Relaxed structures from a DFT study of a Ga vacancy near the interface of HfO2 on GaN(0001)

They can include metastable forms and reference structures, such as a clean host or a free molecule. Learned potentials proposed many of the starting structures, and made any amorphous part.

A periodic cell (Ga74H4Hf36N75O73, charge -3), relaxed in r2SCAN:
262
Lattice="11.4785 0 0 -0.4415 11.47 0 0.3635 -0.1144 23.3649" pbc="T T T"
N 6.716 0.439 0.062
N 8.934 2.642 0.106
N 5.75 3.426 0.073
N 4.879 6.417 0.134
N 10.259 7.89 0.072
N 0.987 10.297 0.11
N 0.599 1.672 0.159
N 2.562 4.014 0.174
N 10.961 4.742 0.198
N 8.005 5.659 0.25
N 1.851 7.069 0.172
N 7.011 8.654 0.189
N 4.163 9.372 0.186
N 3.648 1.027 0.322
N 9.351 10.97 0.314
Ga 0.555 8.463 0.699
Ga 8.834 9.105 0.699
Ga 8.479 0.876 0.776
Ga 5.38 1.662 0.85
Ga 7.518 3.819 0.788
Ga 4.354 4.606 0.764
Ga 1.254 5.307 0.841
Ga 9.827 6.14 0.831
Ga 5.84 10.095 0.833
Ga 2.801 10.636 0.755
Ga 10.72 2.945 0.865
Ga 3.553 7.646 0.92
Ga 0.13 -0.001 0.997
Ga 2.252 2.247 0.973
Ga 6.633 6.883 0.951
N 8.464 0.786 2.728
N 7.572 3.85 2.745
N 4.447 4.601 2.729
N 0.51 8.419 2.694
N 8.886 9.162 2.697
N 2.74 10.692 2.725
N 5.385 1.568 2.769
N 10.702 3.009 2.845
N 1.355 5.35 2.776
N 9.765 6.139 2.777
N 6.666 6.883 2.847
N 3.583 7.647 2.833
N 5.827 9.997 2.783
N 0.084 0.011 2.903
N 2.277 2.281 2.881
Ga 6.703 0.301 3.428
Ga 8.893 2.558 3.394
Ga 5.789 3.354 3.399
Ga 11.086 4.84 3.406
Ga 8.017 5.614 3.44
Ga 1.797 7.129 3.421
Ga 10.227 7.928 3.384
Ga 7.135 8.694 3.41
Ga 4.054 9.45 3.422
Ga 0.998 10.167 3.4
Ga 9.311 10.942 3.382
Ga 3.616 1.006 3.49
Ga 2.7 4.081 3.505
Ga 4.886 6.35 3.454
Ga 0.569 1.798 3.649
N 3.708 0.897 5.343
N 8.825 2.555 5.341
N 5.802 3.325 5.342
N 0.966 10.157 5.343
N 9.281 10.902 5.324
N 6.74 0.247 5.362
N 2.726 4.211 5.365
N 11.077 4.875 5.354
N 8.017 5.614 5.388
N 4.945 6.371 5.386
N 1.803 7.159 5.372
N 10.216 7.915 5.354
N 7.133 8.66 5.363
N 4.062 9.378 5.367
N 0.35 1.744 5.58
Ga 5.348 1.516 5.944
Ga 10.555 3.127 5.949
Ga 11.052 11.355 5.913
Ga 8.475 0.755 5.999
Ga 7.538 3.828 6.002
Ga 4.44 4.564 5.975
Ga 1.397 5.334 5.989
Ga 9.784 6.14 6.016
Ga 6.681 6.89 6.013
Ga 3.591 7.616 5.995
Ga 0.504 8.407 6.02
Ga 8.878 9.156 6.024
Ga 5.806 9.944 5.99
Ga 2.742 10.708 5.971
Ga 0.685 1.821 7.636
N 11.569 -0.027 7.88
N 5.446 1.504 7.892
N 10.69 3.093 7.934
N 4.544 4.586 7.927
N 2.741 10.658 7.931
N 8.515 0.742 7.959
N 7.622 3.805 7.959
N 1.39 5.364 7.969
N 9.802 6.123 7.982
N 6.707 6.892 7.976
N 3.606 7.622 7.968
N 0.506 8.409 7.984
N 8.919 9.184 7.987
N 5.831 9.924 7.951
Ga 3.695 0.97 8.475
N 2.281 2.261 8.452
Ga 5.835 3.275 8.534
Ga 2.769 4.105 8.488
Ga 6.737 0.232 8.578
Ga 8.967 2.515 8.58
Ga 11.127 4.844 8.632
Ga 8.03 5.605 8.582
Ga 4.938 6.357 8.602
Ga 1.837 7.138 8.602
Ga 10.22 7.902 8.647
Ga 7.155 8.678 8.638
Ga 4.067 9.408 8.586
Ga 0.962 10.223 8.558
Ga 9.416 10.97 8.632
N 3.755 0.958 10.441
N 6.761 0.204 10.527
Ga 2.337 2.245 10.537
N 5.854 3.245 10.464
N 2.829 4.108 10.463
N 8.013 5.591 10.531
N 0.956 10.219 10.502
N 8.969 2.492 10.562
N 4.923 6.356 10.576
N 1.824 7.131 10.592
N 10.214 7.89 10.611
N 7.152 8.676 10.594
N 4.059 9.408 10.551
N 9.432 10.948 10.605
N 11.137 4.861 10.656
Ga 7.591 3.781 11.037
Ga 4.564 4.515 11.14
Ga 1.51 5.279 11.127
Ga 0.501 8.46 11.116
Ga 2.74 10.727 11.071
Ga 8.495 0.681 11.171
Ga 5.443 1.485 11.183
Ga 10.722 3.05 11.177
Ga 6.704 6.889 11.165
Ga 3.597 7.65 11.188
Ga 11.613 -0.035 11.335
N 0.677 1.81 11.287
Ga 9.731 6.124 11.297
Ga 8.91 9.173 11.342
Ga 5.803 9.944 11.253
O 2.459 11.055 12.848
O 7.527 3.663 12.888
O 2.094 5.251 12.941
H 8.869 9.27 12.895
O 5.526 1.195 12.994
O 4.895 4.239 12.966
O 6.45 6.859 13.009
O 0.647 8.609 12.994
O 8.372 0.622 13.096
O 2.841 2.432 13.133
O 10.583 2.947 13.079
O 9.236 6.256 13.065
O 3.403 7.847 13.081
O 5.667 9.909 13.105
O 0.253 -0.041 13.25
Hf 0.906 1.929 13.589
Hf 8.82 2.48 13.937
Hf 1.541 7.014 13.892
Hf 3.974 0.806 14.104
Hf 6.506 5.057 14.127
Hf 5.135 7.962 14.196
Hf 3.369 4.247 14.305
Hf 1.202 10.19 14.347
O 4.743 6.019 14.641
O 11.411 5.969 14.637
Hf 6.865 11.07 14.573
O 1.424 3.365 15.04
Hf 9.398 6.207 15.007
O 6.769 9.005 14.979
O 1.89 0.851 15.083
O 8.693 4.171 15.064
O 3.066 10.427 15.15
O 2.409 5.853 15.41
O 7.647 1.697 15.505
O 10.288 1.9 15.46
O 4.084 2.446 15.482
O 1.412 8.248 15.482
O 5.572 0.288 15.564
O 7.402 6.418 15.66
O 5.981 4.095 15.823
O -0.12 10.199 15.855
O 8.508 10.697 15.879
O 4.245 8.309 16.137
Hf 0.671 4.843 16.229
O 9.683 7.938 16.233
Hf 10.644 0.21 16.632
Hf 5.988 2.168 16.7
Hf 7.754 8.729 16.666
O 9.973 5.236 16.763
Hf 4.181 10.308 16.832
Hf 2.505 2.052 16.862
Hf 9.303 3.128 16.918
Hf 2.927 7.032 17.023
O 2.4 4.129 17.22
Hf -0.006 8.571 17.178
O 6.217 10.068 17.174
O 4.522 5.757 17.348
O 0.728 6.5 17.436
Hf 6.561 5.424 17.455
O 0.826 1.253 17.583
O 7.461 3.407 17.624
O 11.29 3.64 17.634
O 3.491 0.382 17.691
O 2.04 8.831 17.887
O 6.775 7.464 17.994
O 9.765 1.437 18.062
O 4.265 2.657 18.197
O 10.627 10.206 18.178
O 6.108 0.86 18.348
O 8.411 5.804 18.708
O 8.214 9.486 18.656
Hf 3.649 4.553 18.838
Hf 10.385 5.602 18.764
O 4.408 9.845 18.875
O 2.938 6.581 19.117
O 10.583 7.622 19.076
Hf 11.496 2.327 19.224
Hf 6.405 10.495 19.159
O 5.742 4.741 19.258
O 1.88 3.227 19.505
Hf 4.328 0.964 19.614
O 10.018 3.769 19.647
Hf 2.849 8.871 19.726
Hf 7.896 7.513 19.759
Hf 9.673 10.452 19.92
O 11.441 0.558 20.283
O 8.38 0.128 20.403
O 2.415 10.69 20.395
O 6.47 8.89 20.468
O 5.506 2.403 20.735
O 5.749 -0.031 20.757
O 1.403 7.936 20.908
O 3.8 4.651 20.999
O 9.906 5.956 21.011
O 9.081 8.7 20.955
O 4.036 7.889 21.08
O 2.83 1.535 21.157
Hf 6.057 4.323 21.172
O 1.163 5.233 21.155
O 6.835 6.395 21.167
O 11.185 9.841 21.209
O 11.485 2.817 21.345
O 7.882 3.381 21.259
Hf 10.882 7.781 21.269
Hf 7.104 1.286 21.472
Hf 2.657 6.409 21.49
Hf 1.449 -0.07 21.589
Hf 1.94 3.357 21.59
Hf 9.9 3.978 21.684
Hf 5.763 8.012 22.084
H 8.235 5.792 22.629
H 3.952 1.043 22.675
H 9.827 10.866 22.668

A periodic cell (Ga74H4Hf36N75O73, charge +2, net moment 1 μB), relaxed in r2SCAN:
262
Lattice="11.4785 0 0 -0.4415 11.47 0 0.3635 -0.1144 23.3649" pbc="T T T"
N 6.753 0.4 0.08
N 8.994 2.598 0.126
N 5.793 3.356 0.134
N 4.916 6.346 0.137
N 10.272 7.86 0.101
N 1.018 10.243 0.141
N 0.607 1.588 0.247
N 2.593 3.938 0.164
N 11.013 4.71 0.2
N 1.855 6.998 0.152
N 7.028 8.613 0.207
N 4.191 9.321 0.223
N 8.034 5.618 0.282
N 9.375 10.916 0.349
N 3.707 0.946 0.379
Ga 4.385 4.544 0.738
Ga 0.576 8.411 0.693
Ga 8.843 9.066 0.715
Ga 8.519 0.832 0.773
Ga 7.57 3.771 0.787
Ga 1.295 5.238 0.82
Ga 9.857 6.101 0.825
Ga 5.872 10.055 0.827
Ga 2.832 10.569 0.759
Ga 5.426 1.595 0.876
Ga 2.3 2.16 0.92
Ga 10.773 2.902 0.855
Ga 6.648 6.841 0.941
Ga 3.58 7.578 0.877
Ga -0.299 11.387 1.022
N 0.538 8.376 2.716
N 8.913 9.139 2.732
N 8.512 0.751 2.752
N 5.426 1.5 2.821
N 7.599 3.796 2.774
N 4.428 4.529 2.789
N 1.389 5.272 2.823
N 9.788 6.099 2.791
N 3.596 7.585 2.815
N 5.862 9.949 2.787
N 2.774 10.633 2.776
N 2.366 2.174 2.901
N 10.737 2.982 2.863
N 6.67 6.833 2.857
N -0.322 11.44 2.95
Ga 6.77 0.234 3.412
Ga 8.932 2.518 3.406
Ga 5.818 3.304 3.385
Ga 2.688 3.973 3.425
Ga 11.086 4.809 3.421
Ga 8.03 5.576 3.428
Ga 4.894 6.301 3.431
Ga 1.821 7.085 3.393
Ga 10.244 7.893 3.38
Ga 7.161 8.643 3.4
Ga 4.104 9.37 3.38
Ga 1.02 10.122 3.414
Ga 9.349 10.914 3.416
Ga 3.705 0.896 3.49
Ga 0.605 1.767 3.501
N 5.762 3.239 5.344
N 4.087 9.36 5.343
N 6.748 0.204 5.358
N 8.923 2.523 5.378
N 11.044 4.864 5.387
N 7.987 5.576 5.383
N 4.858 6.271 5.386
N 1.818 7.089 5.366
N 10.233 7.913 5.357
N 7.159 8.623 5.364
N 1.022 10.199 5.374
N 9.403 10.98 5.381
N 0.765 1.994 5.578
N 2.482 3.789 5.561
Ga 5.322 1.405 5.88
Ga 2.825 10.719 5.907
Ga 0.144 -0.022 6.032
Ga 8.483 0.741 6.025
Ga 7.553 3.785 5.992
Ga 4.459 4.482 6.026
Ga 9.733 6.151 6.023
Ga 6.655 6.848 6.007
Ga 3.58 7.607 6.006
Ga 0.512 8.401 6.017
Ga 8.913 9.174 6.024
Ga 5.84 9.891 5.987
Ga 10.61 3.139 6.077
Ga 1.277 5.377 6.057
N 1.947 2.583 6.156
N 2.142 2.403 7.575
N 5.339 1.505 7.831
N 11.521 0.014 7.948
N 7.549 3.811 7.934
N 4.455 4.584 7.934
N 5.79 9.919 7.931
N 2.7 10.713 7.862
N 8.443 0.743 7.967
N 10.614 3.098 8.015
N 1.322 5.384 7.99
N 9.737 6.135 7.981
N 6.646 6.888 7.963
N 3.554 7.647 7.958
N 0.466 8.415 7.966
N 8.875 9.182 7.977
Ga 3.595 1.013 8.428
Ga 5.778 3.278 8.511
Ga 2.687 4.13 8.509
Ga 0.932 10.206 8.549
Ga 6.664 0.22 8.562
Ga 0.444 1.786 8.559
Ga 8.838 2.521 8.601
Ga 7.965 5.61 8.593
Ga 4.884 6.383 8.601
Ga 1.796 7.169 8.626
Ga 7.109 8.675 8.639
Ga 4.033 9.433 8.575
Ga 11.041 4.894 8.679
Ga 10.171 7.912 8.657
Ga 9.322 10.945 8.65
N 3.569 1.057 10.346
N 5.781 3.273 10.424
N 2.72 4.047 10.425
N 6.658 0.223 10.501
N 0.539 1.796 10.504
N 7.944 5.6 10.535
N 3.997 9.449 10.524
N 0.909 10.219 10.472
N 8.856 2.5 10.554
N 4.845 6.376 10.554
N 1.77 7.141 10.587
N 10.157 7.902 10.609
N 7.088 8.699 10.586
N 9.347 10.96 10.603
N 11.069 4.88 10.663
Ga 2.675 10.754 11.049
Ga 5.344 1.516 11.1
Ga 2.326 2.294 11.117
Ga 10.637 3.047 11.074
Ga 7.509 3.797 11.063
Ga 4.494 4.545 11.104
Ga 1.439 5.3 11.133
Ga 0.439 8.473 11.125
Ga 11.554 0.002 11.24
Ga 8.398 0.686 11.176
Ga 6.638 6.913 11.151
Ga 3.538 7.686 11.193
Ga 9.662 6.144 11.314
Ga 5.738 9.964 11.272
Ga 8.848 9.181 11.357
O 2.487 11.06 12.825
O 5.293 1.313 12.888
O 10.579 2.785 12.91
O 7.487 3.671 12.922
O 4.789 4.243 12.916
O 2.057 5.281 12.92
H 8.832 9.272 12.904
O 2.458 2.422 12.986
O 6.388 6.91 12.984
O 0.61 8.643 12.986
O 0.322 0.105 13.098
O 8.265 0.617 13.089
O 9.21 6.244 13.079
O 3.371 7.882 13.068
O 5.613 9.94 13.125
Hf 8.797 2.471 13.909
Hf 1.515 7.053 13.889
Hf 0.677 1.942 13.997
Hf 6.442 5.116 14.091
Hf 3.918 0.831 14.153
Hf 5.119 8.052 14.18
Hf 3.341 4.355 14.322
Hf 1.229 10.209 14.321
O 4.696 6.032 14.611
O 11.429 5.981 14.672
Hf 6.888 11.075 14.651
Hf 9.423 6.191 15.019
O 6.816 9 14.96
O 1.895 0.814 15.129
O 8.949 4.105 15.053
O 3.094 10.436 15.128
O 1.475 3.419 15.202
O 10.458 1.844 15.368
O 3.974 2.549 15.423
O 2.408 5.917 15.414
O 5.562 0.399 15.521
O 7.758 1.697 15.525
O 1.441 8.294 15.463
O 7.426 6.331 15.577
O 6.041 4.094 15.772
O -0.136 10.187 15.794
O 8.557 10.718 15.87
O 4.292 8.369 16.11
O 9.701 7.949 16.222
Hf 0.689 4.958 16.332
Hf 7.833 8.827 16.645
Hf 10.707 0.179 16.687
Hf 6.015 2.223 16.697
Hf 4.186 10.38 16.84
Hf 9.368 3.139 16.908
O 9.974 5.27 16.857
Hf 2.538 2.218 17.02
Hf 2.99 7.109 17.005
O 6.24 10.179 17.102
Hf 0.012 8.597 17.16
O 4.651 5.843 17.315
O 2.421 4.346 17.368
Hf 6.676 5.453 17.423
O 0.85 1.237 17.537
O 0.741 6.611 17.498
O 7.54 3.442 17.589
O 3.556 0.512 17.69
O 11.368 3.646 17.661
O 2.083 8.903 17.849
O 6.907 7.496 17.908
O 9.813 1.441 18.05
O 4.436 2.829 18.083
O 10.658 10.2 18.197
O 6.122 0.922 18.35
O 8.213 9.572 18.651
Hf 3.819 4.715 18.813
O 8.414 5.769 18.834
O 4.443 9.821 18.831
Hf 10.383 5.585 18.875
O 3.073 6.71 19.08
O 10.41 7.62 19.133
Hf 6.389 10.563 19.14
Hf 11.548 2.261 19.207
O 2.175 2.717 19.349
O 5.865 4.84 19.256
Hf 4.325 1.15 19.611
O 10.065 3.688 19.679
Hf 7.941 7.584 19.702
Hf 2.873 8.918 19.704
Hf 9.656 10.475 19.952
O 11.421 0.56 20.317
O 2.349 10.71 20.343
O 8.368 0.161 20.42
O 6.46 8.92 20.434
O 5.709 0.046 20.729
O 5.541 2.501 20.702
O 1.368 5.101 20.749
O 1.357 7.896 20.845
O 3.91 4.698 20.981
O 9.048 8.748 21.005
O 10.079 5.874 21.101
O 4.016 7.915 21.13
Hf 6.163 4.404 21.156
O 6.909 6.453 21.176
O 0.22 2.836 21.323
O 7.934 3.39 21.31
Hf 10.845 7.82 21.289
O 11.176 9.858 21.257
O 2.965 1.463 21.362
Hf 2.636 6.436 21.416
Hf 7.092 1.313 21.48
Hf 2.163 3.329 21.451
Hf 1.459 -0.072 21.611
Hf 10.002 3.903 21.695
Hf 5.807 8.01 22.038
H 4.012 0.942 22.725
H 8.294 5.738 22.654
H 9.873 10.796 22.705

A periodic cell (Ga74H4Hf36N75O73, charge +2, net moment 1 μB), relaxed in r2SCAN:
262
Lattice="11.4785 0 0 -0.4415 11.47 0 0.3635 -0.1144 23.3649" pbc="T T T"
N 6.719 0.463 0.108
N 8.979 2.641 0.142
N 5.78 3.414 0.137
N 2.587 4.023 0.124
N 4.899 6.431 0.138
N 1.843 7.064 0.135
N 10.256 7.9 0.094
N 1.002 10.299 0.141
N 10.998 4.748 0.196
N 7.008 8.679 0.204
N 4.161 9.403 0.228
N 0.591 1.647 0.263
N 8.019 5.666 0.283
N 3.666 1.034 0.421
N 9.351 10.973 0.352
Ga 4.382 4.623 0.719
Ga 0.558 8.464 0.683
Ga 8.83 9.114 0.705
Ga 8.49 0.884 0.798
Ga 7.558 3.82 0.795
Ga 1.28 5.305 0.796
Ga 9.846 6.14 0.823
Ga 5.845 10.114 0.84
Ga 2.802 10.649 0.782
Ga 5.394 1.667 0.9
Ga 2.262 2.281 0.927
Ga 10.755 2.948 0.87
Ga 6.646 6.901 0.936
Ga 3.558 7.659 0.875
Ga -0.318 11.441 1.02
N 4.461 4.638 2.743
N 0.511 8.432 2.699
N 8.897 9.177 2.724
N 8.462 0.796 2.777
N 7.591 3.836 2.782
N 1.377 5.372 2.78
N 9.791 6.124 2.788
N 6.691 6.898 2.846
N 3.584 7.684 2.813
N 5.832 10.017 2.805
N 2.719 10.744 2.82
N 0.087 0.008 2.946
N 5.342 1.574 2.872
N 2.3 2.385 2.9
N 10.723 3.012 2.881
Ga 6.701 0.309 3.441
Ga 3.553 1.06 3.432
Ga 8.922 2.558 3.428
Ga 5.802 3.38 3.39
Ga 11.105 4.838 3.409
Ga 8.032 5.619 3.425
Ga 4.91 6.409 3.409
Ga 1.807 7.167 3.382
Ga 10.226 7.922 3.372
Ga 7.143 8.708 3.403
Ga 4.063 9.475 3.395
Ga 0.973 10.156 3.432
Ga 9.31 10.95 3.411
Ga 0.593 1.79 3.506
Ga 2.733 4.181 3.474
N 5.753 3.351 5.35
N 1.831 7.143 5.347
N 6.63 0.299 5.391
N 8.964 2.533 5.4
N 11.171 4.814 5.376
N 8.028 5.599 5.38
N 4.922 6.412 5.357
N 10.204 7.883 5.351
N 7.125 8.683 5.368
N 4.034 9.473 5.361
N 0.925 10.118 5.389
N 9.317 10.959 5.376
N 3.257 1.126 5.556
N 0.842 1.721 5.58
Ga 4.38 4.636 5.905
Ga 1.495 5.324 5.927
Ga 8.439 0.759 6.03
Ga 5.318 1.593 6.011
Ga 7.578 3.822 5.994
Ga 9.802 6.101 6.011
Ga 6.693 6.889 6.005
Ga 3.589 7.669 5.987
Ga 0.474 8.338 6.028
Ga 8.884 9.152 6.028
Ga 5.801 9.95 6.013
Ga 2.651 10.614 6.039
Ga 11.085 11.349 6.037
Ga 10.723 3.083 6.077
N 2.157 1.848 6.157
N 2.227 2.1 7.578
N 5.359 1.482 7.915
N 7.571 3.783 7.934
N 4.458 4.546 7.856
N 1.383 5.293 7.905
N 3.571 7.612 7.942
N 8.449 0.708 7.972
N 10.666 3.025 8.008
N 9.773 6.076 7.967
N 6.665 6.857 7.962
N 0.47 8.34 7.977
N 8.876 9.132 7.982
N 5.789 9.9 7.954
N 2.689 10.619 7.956
N 11.065 11.393 7.96
Ga 2.719 4.034 8.449
Ga 3.62 0.926 8.496
Ga 5.791 3.274 8.513
Ga 6.68 0.197 8.599
Ga 0.469 1.686 8.564
Ga 8.866 2.488 8.591
Ga 11.095 4.834 8.632
Ga 7.993 5.579 8.584
Ga 4.891 6.339 8.573
Ga 1.819 7.092 8.594
Ga 7.109 8.643 8.646
Ga 4.045 9.374 8.614
Ga 0.915 10.127 8.595
Ga 10.176 7.855 8.657
Ga 9.312 10.895 8.666
N 3.599 0.992 10.4
N 5.796 3.243 10.425
N 2.736 3.977 10.383
N 6.675 0.186 10.532
N 0.555 1.735 10.509
N 8.874 2.461 10.546
N 7.963 5.563 10.525
N 4.857 6.326 10.532
N 0.913 10.164 10.508
N 11.096 4.831 10.628
N 1.787 7.084 10.564
N 10.165 7.854 10.607
N 7.096 8.66 10.593
N 4.015 9.394 10.554
N 9.352 10.913 10.617
Ga 5.364 1.483 11.126
Ga 2.342 2.237 11.12
Ga 10.659 3.002 11.059
Ga 7.529 3.762 11.054
Ga 4.501 4.501 11.092
Ga 1.462 5.243 11.109
Ga 6.649 6.869 11.139
Ga 0.45 8.409 11.126
Ga 2.687 10.693 11.078
Ga 8.415 0.651 11.19
Ga 3.551 7.628 11.192
Ga 11.558 -0.05 11.261
Ga 9.684 6.092 11.3
Ga 5.753 9.925 11.29
Ga 8.858 9.131 11.366
O 2.487 11.029 12.846
O 5.312 1.291 12.916
O 10.588 2.759 12.9
O 7.498 3.64 12.914
O 4.792 4.215 12.907
O 2.067 5.246 12.902
H 8.847 9.218 12.912
O 2.467 2.392 12.99
O 6.396 6.881 12.973
O 0.618 8.604 12.987
O 0.321 0.075 13.116
O 8.279 0.59 13.103
O 9.23 6.201 13.066
O 3.383 7.842 13.066
O 5.614 9.915 13.142
Hf 8.809 2.449 13.909
Hf 1.526 7.022 13.883
Hf 0.683 1.922 13.999
Hf 6.449 5.086 14.08
Hf 3.914 0.813 14.162
Hf 5.136 8.025 14.18
Hf 3.35 4.332 14.318
Hf 1.228 10.179 14.33
O 4.705 6.005 14.604
O 11.436 5.957 14.668
Hf 6.885 11.063 14.664
O 8.957 4.088 15.048
Hf 9.429 6.174 15.008
O 6.83 8.982 14.965
O 1.888 0.796 15.14
O 3.086 10.424 15.143
O 1.48 3.402 15.202
O 10.463 1.832 15.368
O 3.973 2.536 15.428
O 2.418 5.895 15.41
O 5.556 0.391 15.531
O 7.758 1.686 15.529
O 1.45 8.267 15.46
O 7.431 6.306 15.559
O 6.042 4.077 15.766
O -0.136 10.164 15.803
O 8.565 10.714 15.873
O 4.3 8.358 16.103
O 9.705 7.934 16.218
Hf 0.694 4.943 16.33
Hf 7.851 8.831 16.647
Hf 10.722 0.171 16.689
Hf 6.014 2.216 16.699
Hf 4.185 10.371 16.841
Hf 9.367 3.128 16.906
O 9.972 5.262 16.854
Hf 2.538 2.213 17.026
Hf 2.987 7.109 16.994
O 6.243 10.183 17.096
Hf 0.008 8.582 17.171
O 4.658 5.842 17.303
O 2.421 4.341 17.373
Hf 6.684 5.452 17.408
O 0.853 1.227 17.549
O 0.745 6.599 17.494
O 7.543 3.442 17.586
O 3.562 0.511 17.693
O 11.368 3.631 17.651
O 2.086 8.906 17.836
O 6.912 7.495 17.895
O 9.813 1.431 18.051
O 4.432 2.828 18.089
O 10.66 10.197 18.204
O 6.128 0.931 18.362
O 8.212 9.579 18.651
Hf 3.831 4.725 18.801
O 8.413 5.778 18.834
O 4.444 9.829 18.832
Hf 10.381 5.591 18.866
O 3.085 6.724 19.072
O 10.432 7.626 19.119
Hf 6.391 10.573 19.136
Hf 11.541 2.263 19.207
O 5.878 4.839 19.242
O 2.166 2.713 19.351
Hf 4.319 1.146 19.618
O 10.063 3.697 19.672
Hf 7.924 7.588 19.703
Hf 2.865 8.931 19.695
Hf 9.653 10.481 19.954
O 11.406 0.573 20.332
O 2.342 10.733 20.324
O 8.362 0.162 20.434
O 6.455 8.929 20.422
O 5.705 0.047 20.735
O 5.534 2.506 20.71
O 1.369 5.125 20.746
O 1.36 7.907 20.831
O 3.92 4.718 20.961
O 9.048 8.746 20.993
Hf 6.166 4.411 21.141
O 10.073 5.887 21.094
O 4.009 7.95 21.132
O 6.889 6.473 21.181
O 11.694 2.858 21.32
O 7.932 3.396 21.305
Hf 10.849 7.827 21.28
O 11.178 9.864 21.253
O 2.963 1.476 21.375
Hf 2.158 3.352 21.435
Hf 2.648 6.453 21.414
Hf 7.081 1.321 21.483
Hf 1.459 -0.058 21.606
Hf 9.998 3.919 21.692
Hf 5.794 8.05 22.044
H 8.284 5.772 22.652
H 9.833 10.88 22.706
H 3.962 1.028 22.765
